{"compound": "clean Mo(110) surface versus an a-HfO2 surface with 6.7 OH groups per nm²", "system": "initial uptake of MoF6 with no inhibitor, precursor gas at 10 Pa", "method": "transition-state theory on r2SCAN+rVV10 (no better than guessing on published processes)", "remark": "this method missed its lab check on sticking probabilities; first steps on ideal surfaces, not a film's selectivity; one patch of a glass that a learned potential made; this approach missed its lab check on selectivity; uptake on HfO2 may be too high; uptake on Mo(110) may be too high", "log10 of the uptake rate on Mo(110) over that on HfO2 (250 °C)": 0.0, "log10 of the uptake rate on Mo(110) over that on HfO2 (400 °C)": 0.0, "log10 of the uptake rate on Mo(110) over that on HfO2 (550 °C)": 0.0}